Calculated properties

1. beta-Be₃N₂: diffusion Monte Carlo on cohesion (with LDA's fixed nodes) E_coh (DMC) 5.16 eV/atom
2. double perovskite Ba₂O₆SbSc: diffusion Monte Carlo on cohesion (with LDA's fixed nodes) E_coh (DMC) 5.65 eV/atom
3. AlO₆SbSr₂ (space group Fm3̄m, cubic): diffusion Monte Carlo on cohesion (with LDA's fixed nodes) E_coh (DMC) 5.43 eV/atom
4. α-Li₃N: diffusion Monte Carlo on cohesion (with LDA's fixed nodes) E_coh (DMC) 2.87 eV/atom
5. As₂MgO₆ (space group P3̄1m, trigonal): diffusion Monte Carlo on cohesion (with LDA's fixed nodes) E_coh (DMC) 4.58 eV/atom
6. Be₄CMgN₂ (space group R3̄m, rhombohedral): diffusion Monte Carlo on cohesion (with LDA's fixed nodes) E_coh (DMC) 4.86 eV/atom
7. w-AlN: diffusion Monte Carlo on cohesion (with LDA's fixed nodes) E_coh (DMC) 5.81 eV/atom [observed: cohesive energy = 5.81 eV per atom (wurtzite)]
8. SrLaAlTiO6 (space group R3): diffusion Monte Carlo on cohesion (with LDA's fixed nodes) E_coh (DMC) 6.41 eV/atom
9. N₄Zr₃ (space group C2/m, monoclinic): diffusion Monte Carlo on cohesion (with LDA's fixed nodes) E_coh (DMC) 7.09 eV/atom
10. KNOSi (space group Ima2, orthorhombic): diffusion Monte Carlo on cohesion (with LDA's fixed nodes) E_coh (DMC) 5.16 eV/atom
11. SeI2O6 (space group C2/c): diffusion Monte Carlo on cohesion (with LDA's fixed nodes) E_coh (DMC) 2.61 eV/atom
12. B₁₉Br₅FN₁₇O₂Sb₄ (space group P1, triclinic): diffusion Monte Carlo on cohesion (with LDA's fixed nodes) E_coh (DMC) 5.94 eV/atom
13. BaO₆Sr₅ (space group C2/m, monoclinic): diffusion Monte Carlo on cohesion (with LDA's fixed nodes) E_coh (DMC) 5.20 eV/atom
14. BC₈N (space group Cc, monoclinic): diffusion Monte Carlo on cohesion (with LDA's fixed nodes) E_coh (DMC) 7.40 eV/atom
15. BaCs₃K₇Sb₄ (space group R3m, rhombohedral): diffusion Monte Carlo on cohesion (with LDA's fixed nodes) E_coh (DMC) 2.00 eV/atom
16. P₂Se₃ (space group P2₁/c, monoclinic): diffusion Monte Carlo on cohesion (with LDA's fixed nodes) E_coh (DMC) 2.93 eV/atom